Formula	Symmetry	Case	Functional	Remark	Result	experimental value
freestanding (001)-oriented tetragonal HfO2 (P42/nmc) thin film with a thickness of 6 cation layers	-	indices based on a 3.6 × 3.6 × 5.2 Å unit cell, bare surfaces	PBEsol on r2SCAN+rVV10 geometries	not checked against measurements; it may have no barrier to the lower form; only metastable	surface energy (mean of both faces) 1.44 J/m²; energy relative to the bulk monoclinic (P21/c) phase 516.6 meV per cation; magnitude of the difference between its faces' vacuum levels 0.00 eV	-
Co(10-12)	P63/mmc	unreconstructed stepped surface, (10-11) terraces with closely spaced top two planes, PBEsol minimum-energy edge termination with 7-fold coordinated Co as its least coordinated atom	RPBE on rescaled PBEsol geometries	not checked against measurements	surface energy 2.24 J/m²	Co (phase not stated): mean surface energy 1.95 J/m² (at melting point)
unsupported monoclinic θ-Al2O3(-201) film (C2/m, 6 cation layers)	-	hkl for a 11.8 × 2.9 × 5.6 Å cell, 2×1 in-plane cell, +2 H2O per face per 41 Å²	r2SCAN on r2SCAN+rVV10 geometries	the same calculation in r2SCAN+rVV10 missed its lab check	surface energy (mean of both faces, relative to the crystal and free H2O at 0 K) -0.09 J/m²; energy change from the bare film (per H2O taken up, negative if favorable) -1.936 eV	-
TiN	Fm-3m	titanium-terminated (111) face, non-reconstructed	DFT-PBEsol	not checked against measurements	surface energy (chemical potentials midway between the pure elements' limits) 3.88 J/m²	-